First-principles data

CoNiSi₂ in P2₁, monoclinic
functional: r²SCAN
remark: doubtful: it includes the strain energy of another functional's geometry
enthalpy of formation: -0.5 eV/atom